Q: What does r2SCAN+rVV10 give for an unsupported 6-cation-layer (001) slab cleaved from ferroelectric o-ZrO2 (Pca21) (polar c direction, ε_∥ = -1.5% (biaxial), both faces bare, their signs taken from the polarization as cut) (remark: not checked against measurements; the film left that phase as it relaxed, and what it became depends on the search)?
A: The excess stress per surface in the direction of the 4.99 Å cell edge (positive values tensile) is 1.54 N/m, the surface excess stress per side of the slab, at right angles to the 4.99 Å cell axis (negative if compressive) is 6.30 N/m and the magnitude of the excess stress σ_xy per face (x along the 4.99 Å cell edge) is 5.15 N/m.